Calculated properties

low-cristobalite SiO2(101) surface with 4.9 F per 100 Å², etch step (*O)3SiF + HF(g) + NH3(g) → (*O)2SiF2 + *OH + NH3(g) (HF breaking the Si-O back bond, with NH3 as the proton's relay), 1.63 nm² cell
functional: HSE06-D3(BJ)//r²SCAN+rVV10 with a CCSD(T) cluster correction
remark: not checked against measurements
E_coads (both molecules before reaction, negative when bound): -0.90 eV
overall reaction energy (isolated reactants to isolated products): -0.25 eV
reaction energy ΔE_r (free reactants to adsorbed products, desorption excluded): -0.62 eV
E_des of the gaseous product: 0.37 eV

Si2N2O in Cmc21, Fe on Si's site, net spin 3 μB at charge +1 and 4 μB at charge 0
functional: hybrid DFT (HSE06)
remark: the spin is unsure; from an extrapolated curve; such barriers missed their lab check, and real ones can be far lower
Marcus barrier for hole capture in charge state 0: 0.09 eV

a-SnO2, one Ne atom, at one cell's bottleneck, in a ring of 4 Sn and 4 O atoms, centred 0.65 Å from the nearest atom of the undisturbed glass, closest contact Ne to O 2.18 Å, at the transition state
functional: r²SCAN+rVV10
remark: a learned potential made the glass; bonds of the glass change
highest harmonic frequency of the guest (host atoms fixed): 450 cm-1
harmonic vibrational frequency of the guest's 2nd highest mode with the glass atoms frozen: 230 cm-1

transfer of one hydrogen atom from AlH(CH3)2* to the surface, leaving Al(CH3)2*, on F-modified IrAl(110) (Al/Ir-terminated, 9.8 preadsorbed F/nm²), 1.02 nm² cell
functional: harmonic transition-state theory on RPBE//rev-vdW-DF2
remark: the surface itself rearranges; the layer rearranges into a higher form than its reference, and a lower one may exist; an adsorbed state may be short-lived; it may split as it lands; the layer has a lower arrangement that the search missed; the saddle has no imaginary mode on a rigid slab; the search may have missed a lower arrangement of the layer; may include a further rebuilding of the surface
log10(k_f/s⁻¹) at 200 °C: 10.1
log10(k_f/s⁻¹) at 300 °C: 10.7
log10(k_f/s⁻¹) at 400 °C: 11.0

cubic Y2O3 in Ia-3, Ge on Y's site next to Ge on Y's site, charge 0, on the Y site with 6 O at 2.25 to 2.33 Å and the Y site with 6 O at 2.28 Å
functional: DFT (r2SCAN)
remark: such values missed their lab check, which had only other elements
initial-state chemical shift of the yttrium 3d binding energy for one atom 2.8 Å from the centre of the defect, referenced to the perfect lattice: 0.10 eV
initial-state chemical shift of the yttrium 3d binding energy for one atom 4.7 Å from the centre of the defect, referenced to the perfect lattice: -0.05 eV
initial-state chemical shift of the yttrium 3d binding energy for one atom 4.9 Å from the centre of the defect, referenced to the perfect lattice: -0.10 eV
initial-state chemical shift of the yttrium 3d binding energy for one atom 5.1 Å from the centre of the defect, referenced to the perfect lattice: 0.43 eV
initial-state chemical shift of the yttrium 3d binding energy for one atom 5.4 Å from the centre of the defect, referenced to the perfect lattice: -0.01 eV

gaseous Nb(tBu)Cl4, name: (tert-butyl)tetrachloroniobium
functional: binary-encounter-Bethe (BEB) theory on G0W0 levels//ωB97X-D3(BJ)
remark: not checked against measurements
total EI cross section (100 eV): 29.0 Å²
total EI cross section (200 eV): 22.5 Å²
total EI cross section (500 eV): 13.0 Å²
total EI cross section (1000 eV): 7.80 Å²

the reaction Al(CH3CH(CH2)CH3)3* → Al(CH3CH(CH2)CH3)2* + CH3CH(CH2)CH3* on Al/Ni-terminated NiAl(110) precovered with 1.2 iPr-dad per nm², 1.64 nm² cell, iPr-dad: 1,4-diisopropyl-1,4-diazabutadiene
functional: harmonic transition-state theory on RPBE//rev-vdW-DF2
remark: any barrier to entering the layer is left out; may be too fast, as any rise to the separated fragments isn't counted
log₁₀ of the reaction probability per gas-surface collision at 300 °C, without blocking by the layer: -30.5

aqueous conversion of [TiO(C6H5NO2)(H2O)4]²⁺ (octahedral, singlet, ligand bound by 1 carboxyl O, protonated at ring N) to [Ti(C6H5NO2)(OH)2(H2O)3]²⁺ (octahedral, singlet, ligand bound by 1 carboxyl O, protonated at ring N), balanced by liquid water; ligand, in any protonation state: picolinate
functional: ωB97M-V/SMD//B3LYP-D4 with 12 explicit outer waters and a learned potential's vibrations
remark: not checked against measurements; unsure by about 10 kJ/mol
Gibbs energy change under standard-state conditions at 25 °C: 19.0 kJ/mol

ScF3(100) at its fivefold site, ligand transfer F* + SOCl2 → Cl* + SOFCl, which hands Cl to a top Sc atom (originally bonded to 5 F), 1.62 nm² cell
functional: rev-vdW-DF2//r²SCAN+rVV10
remark: r2SCAN+rVV10 missed its lab check on barriers; a lower path may exist
barrier height measured from the adsorbed state: 0.80 eV
energy of the transition state relative to the isolated reactants: -0.17 eV
E_TS − E_products(ads): 0.29 eV
overall activation energy with desorption included, taken as the largest climb from any state to a later one: 1.12 eV

N2* on bixbyite In2O3(111) fluorinated with 3.4 bridging F per nm², coverage 0.56 per nm², intact
functional: r²SCAN+rVV10
shortest bond from adsorbate N to surface In: 2.71 Å
largest Δd(N-N) on adsorption: 0.000 Å

the gas-phase protolysis Ir(CH2CHCHCH2)Cp + HI → Ir(CH2CHCHCH2)I + CpH
functional: PBE0-D3(BJ)//ωB97X-D3(BJ)
remark: the same calculation in ωB97M-V missed its lab check on activation energies
singlet TS enthalpy relative to isolated reactants (T = 298 K): 86.9 kJ/mol

In-Ga-Zn oxide (amorphous, 2:1:3 metal atomic ratio), Zn atom (bonded to 4 O; 3.67 Å from the defect) at an O vacancy (charge 0; the missing O was bonded to 1 In, 1 Ga and 2 Zn; nearest metals Zn at 1.6 Å, Zn at 1.6 Å, In at 2.0 Å, Ga at 2.3 Å and Zn at 3.3 Å)
functional: HSE06 on r²SCAN geometries
remark: such values missed their lab check; a learned potential made the glass
⁶⁷Zn C_Q: 20.4 MHz

4H-carborundum in P63mc, No. 186, defect pair of a germanium atom occupying a silicon lattice site and an oxygen atom occupying a carbon lattice site, 4H polytype, charge +1, spin 1/2, on the hexagonal site of C and the quasi-cubic site of Si, about Cs symmetry, nucleus: C with 3 Si at 1.87 to 1.88 Å and 1 Ge at 1.93 Å, 1.93 Å from the atom with the most spin, mean of 2 alike
functional: r²SCAN on HSE06 geometries
N↑ − N↓ in the atom's Voronoi cell: 0.040 electrons

In-Ga-Zn oxide (amorphous, 1:2:1 metal atomic ratio), Ga atom (bonded to 5 O; 3.98 Å from the defect) at an O vacancy with two H 2.2 and 4.7 Å away (charge +2; as one H on metal and a hydroxyl; the missing O was bonded to 2 In, 1 Ga and 1 Zn; the metals nearest to the vacant site are Zn at 2.0 Å, Ga at 2.1 Å, In at 2.5 Å, In at 2.9 Å and Ga at 3.2 Å)
functional: LAK on r²SCAN geometries
remark: such values missed their lab check; a learned potential made the glass
⁷¹Ga quadrupole coupling C_Q (eQV_zz/h): 14.9 MHz

bcc W Σ3 (112)[1-10] symmetric tilt grain boundary containing Al solute, one solute atom per 0.74 nm²
functional: RPBE
remark: the same calculation in r2SCAN missed its lab check
minimum segregation energy over all sites, relative to a substitutional site in bulk W (negative if bound): -0.14 eV

initially bare TiN(100), after adding 8.4 Cl per nm², one impact of a neutral 25 eV Ar atom, incident along the normal, aimed at a point 0.1 Å from the highest atom, which is Cl, on a line that passes 0.10 Å from Cl 2.2 Å above the top and 0.10 Å from Ti at the top, slab at 0 K, depths below the host's highest atom, negative above it
functional: r²SCAN molecular dynamics
remark: one trajectory, not a mean
projectile nearest-neighbour distance after 62.6 fs: 3.02 Å
projectile nearest-neighbour distance after 85.7 fs: 3.28 Å
projectile nearest-neighbour distance after 108.1 fs: 3.50 Å
projectile nearest-neighbour distance after 129.8 fs: 3.80 Å

amorphous Ga-Zn oxide (Ga:Zn = 1:5), O vacancy (charge +1)
functional: LAK on r²SCAN geometries
remark: not checked against measurements; a learned potential made the glass; such forms are almost never the stable ones; some sites may ionize in a larger cell; some sites aren't minima in HSE06; some sites have a separate and much higher structure than the next lower charge's
SD of the complete ESR hyperfine pattern from In, Ga and H (31-site average): 31.8 mT
total In, Ga and H hyperfine broadening of the ESR signal (1σ), lowest of 31 sites: 0.2 mT
maximum standard deviation of the full EPR spectrum due to In, Ga and H hyperfine coupling among 31 sites: 83.9 mT
SD (1σ) of the rms width of the whole EPR hyperfine pattern (In, Ga and H nuclei, 31 sites): 31.5 mT

HF-mediated splitting of the Ge–O bond in the GeF3-OSi(OH)3 cluster model of germanium silicate in aqueous media, 3 further explicit waters, etchant at 1 mol/L, associative path
functional: LC-ωPBE-D3(BJ)/SMD//B3LYP-D4
remark: this method missed its lab check
ΔG_RC relative to isolated reactants (T = 25 °C): 20.9 kJ/mol
relative free energy ΔG of the adduct IM1 at 25 °C (separated reactants taken as zero): -6.4 kJ/mol
free energy of the second transition state (Ge–F bond formation and hydrogen transfer) with respect to the isolated reactants at 25 °C: -0.5 kJ/mol
Gibbs free energy of the second intermediate (adduct) relative to the separated reactants at 25 °C: -39.4 kJ/mol
Gibbs free energy change for forming the third intermediate (adduct) from the isolated reactants at 25 °C: -48.9 kJ/mol
Gibbs free energy of TS4 (Ge–O cleavage and H transfer) relative to the separated reactants at 25 °C: -6.9 kJ/mol

amorphous In-Zn oxide (In:Zn = 1:2), In atom (bonded to 6 O; 3.95 Å from the defect) at an O vacancy with one H 2.4 Å away (charge -1; as H on metal; the missing O was bonded to 2 In and 2 Zn; the metals nearest to the vacant site are In at 1.8 Å, Zn at 2.2 Å, In at 2.4 Å, Zn at 2.4 Å and Zn at 3.5 Å)
functional: DFT (r2SCAN)
remark: not checked against measurements; a learned potential made the glass; it may ionize in a larger cell; metals trap two of the electrons, and in HSE06 such forms are almost never as stable as charge +1; without the cell's charged background, about 0.2 eV higher per unit of positive charge; with the core hole its sign may differ
ΔE_B(In 1s, initial state) with respect to the pristine-film In average: -0.03 eV
initial-state contribution to the In 1s binding energy shift, referenced to the same atom with no defect present: 0.01 eV

a single Ru adatom on Ta(110) with Sb in a quarter of its top layer
functional: RPBE
remark: not checked against measurements; the adatom is metastable, as it's lower once it enters or rearranges the surface; probably depends on the cell's size; the added element's arrangement is assumed
exchange diffusion barrier with a surface atom: 0.583 eV

InP:Hg (F-43m, [Hg] = 1.2×10²¹ cm⁻³, 6.25% of the In sublattice), periodic array of neutral dopants, at the undoped r2SCAN+rVV10 lattice, no spin-orbit coupling
functional: TASK on r²SCAN geometries
remark: the same calculation in HSE06 missed its lab check
energy upshift ΔE of the fundamental absorption edge: 0.314 eV
optical effective mass of holes m*_opt: 0.517 m_0
bare free-carrier plasmon energy: 1.81 eV

In-Ga-Zn oxide (amorphous, 1:1:2 metal atomic ratio), O atom (bonded to 1 Ga and 3 Zn; 2.71 Å from the defect) at an O vacancy with one H 3.4 Å away (charge -1; as H on metal; the missing O was bonded to 1 Ga and 3 Zn; the metals nearest to the vacant site are Zn at 1.5 Å, Ga at 1.6 Å, Zn at 2.8 Å, Zn at 3.3 Å and Zn at 3.4 Å)
functional: LAK on r²SCAN geometries
remark: such values missed their lab check; a learned potential made the glass; metals trap two of the electrons, and in HSE06 such forms are almost never as stable as charge +1
C_Q(¹⁷O): 2.29 MHz

isolated Mo adatom at the A-type step (square microfacet) of Zn(0001)
functional: transition-state theory on RPBE
remark: the same calculation in r2SCAN+rVV10 missed its lab check on barriers; the adatom is metastable, as it's lower once it enters or rearranges the surface; the adatom is partly embedded, or the surface buckles under it; probably depends on the cell's size; functionals disagree on its spin; the prefactor is assumed, and may be tenfold off
rate constant k(25 °C) per path for hops along the step's lower edge: 0.012 s⁻¹
rate constant k(100 °C) per path for hops along the step's lower edge: 13 s⁻¹
rate constant k(250 °C) per path for hops along the step's lower edge: 44000 s⁻¹
rate constant k(400 °C) per path for hops along the step's lower edge: 4.2e+06 s⁻¹

As on Se's site in free-standing monolayer GaSe
functional: r²SCAN+rVV10 + spin-orbit coupling
remark: such values missed their lab check
trap level E_t − E_v (1+/0): -0.11 eV
trap depth E_c − E_t (1+/0): 2.68 eV
ε(+1/0) vs. vacuum: -6.17 eV
trap level E_t − E_v (0/1-): 0.91 eV
trap depth E_c − E_t (0/1-): 1.66 eV
ε(0/-1) vs. vacuum: -5.15 eV

reactant-side complex in the gas-phase protolytic ligand exchange GaF3 + CH3C(O)OH → Ga(CH3C(O)O)F2 + HF, singlet
functional: ωB97M-V//ωB97X-D3(BJ)
remark: not checked against measurements
enthalpy relative to the separated reactants at 298 K: -156.6 kJ/mol

gas-phase ligand exchange between RuH2(O)F2 and AlH3 to form RuH3(O)F and AlH2F
functional: ωB97X-D3(BJ)
remark: a species has a lower, rearranged form
Ru-H bond length in the first product (bond formed by the reaction): 1.57 Å
BO_Mayer(Ru–H) of the new bond in product 1: 0.89
Hirshfeld partial charge on the Ru atom of the first product: 0.62 e

gas-phase ion-pair formation e⁻ + MoCl5(hmds) → MoCl5⁻ + hmds⁺ (rearranged) + e⁻, hmds: bis(trimethylsilyl)amido
functional: r²SCAN-D4//ωB97X-D3(BJ)
remark: not checked against measurements
thermodynamic threshold energy at 0 K: 3.30 eV

polar orthorhombic (Pca21) Hf0.5Zr0.5O2 with La on 3.12% of the cation sites and P on 3.12% of the cation sites, stress-free, one quasi-random Hf15Zr15LaPO64 cell, single domain, axis 1 the long one and 3 along the polarization as counted from fluorite
functional: DFT-LDA
remark: not checked against measurements
elastic stiffness constant C44: 85 GPa
elastic stiffness constant C55: 83 GPa
elastic stiffness constant C66: 118 GPa

a-InGaO (In:Ga = 2:1), Ga atom (neighbours O at 1.81, 1.82 and 1.85 Å; H at 1.65 Å; nearest metal In at 3.21 Å; 1.65 Å from the defect) at an O vacancy holding one H (charge +1; as H on metal; the missing O was bonded to 2 In and 1 Ga; nearest metals Ga at 1.9 Å, In at 2.1 Å, In at 2.7 Å, In at 3.3 Å and In at 3.5 Å)
functional: DFT (r2SCAN)
remark: such values missed their lab check; a learned potential made the glass
⁷¹Ga quadrupole coupling C_Q (eQV_zz/h): 9.2 MHz
quadrupole asymmetry parameter η: 0.51

ZnO in P63mc, Sn on Zn's site at the perfect basal screw dislocation, Burgers vector 1/3⟨11-20⟩, line along ⟨11-20⟩, core structure: shuffle set, in the middle of a six-membered ring, one defect per 12.9 Å of line
functional: HSE06 on r²SCAN geometries
remark: not checked against measurements
lowest-formation-energy charge state in the dislocation core, E_F at midgap: 2 e
stable q (bulk site, E_F − E_V = E_g/2): 2 e
Fermi level above the bulk VBM at which the defect at the core changes between charge states +2 and 0: 2.32 eV
Fermi level above the bulk VBM at which the defect in the bulk changes between charge states +2 and +1: 2.31 eV

cleavage of adsorbed SiH2I2 to adsorbed SiHI2 plus adsorbed H on Ni/Si-terminated NiSi(111) precovered to 1.9 dmap per nm², 1.54 nm² cell, dmap: 1-dimethylamino-2-propoxide
functional: harmonic transition-state theory on r²SCAN+rVV10//rev-vdW-DF2
remark: the same calculation in rev-vdW-DF2 missed its lab check on clean surfaces' barriers; the layer has a lower arrangement that the search missed
log10(k_f/s⁻¹) at 200 °C: 12.6
log10(k_f/s⁻¹) at 300 °C: 12.7
log10(k_f/s⁻¹) at 400 °C: 12.8
log₁₀ of the reaction probability per gas-surface collision at 300 °C, without blocking by the layer: 0.0

the third intermediate in the aqueous cleavage of the Ge-O bond of Ge(OH)F2-OGe(OH)3 (a cluster model of GeO2) by HF2⁻, 3 further explicit waters, etchant at 1 mol/L, associative path; at this point: adduct
functional: B3LYP-D4/C-PCM
Ge–O distance to the leaving group: 1.799 Å